Computed values

SevenNet-0 (machine-learned potential) gives Sr3HfFe2O9 (P-3m1) a bulk elastic modulus of 110 GPa. GGA-PBEsol gives Mg3HfAu4 (P4/mmm) a bulk elastic modulus of 99 GPa. HSE gives NaSrPb3B3N6 (R-3m, No. 166) a bulk elastic modulus of 80 GPa. PET-OMat-S (machine-learned potential) predicts that Sc3PtGa5 (P-62m, No. 189) has a bulk elastic modulus of 95 GPa. PET-OMat-S (machine-learned potential) gives Ta5Tl3 (Cmmm, No. 65) a bulk elastic modulus of 146 GPa. PET-OMat-S (machine-learned potential) predicts that CoAu5In4 (Cm, No. 8) has a bulk elastic modulus of 80 GPa. GGA-PBEsol predicts that Ru3RhPt2 (P3m1) has a bulk elastic modulus of 311 GPa. SevenNet-l3i5 (machine-learned potential) predicts that LuBiO4 (P2/c, No. 13) (remark: doubtful) has a bulk elastic modulus of 130 GPa. HSE gives Sc2ZnAl3 (Pmm2) a bulk elastic modulus of 87 GPa. GFN1-xTB (tight binding) predicts that Si3Ge2Sn (I-4m2, No. 119) has a bulk elastic modulus of 78 GPa. GGA-PBEsol gives TaWMo4Al2 (R-3m) a bulk elastic modulus of 226 GPa. SevenNet-l3i5 (machine-learned potential) gives Ba2Ag6As5 (I4/mmm) a bulk elastic modulus of 60 GPa.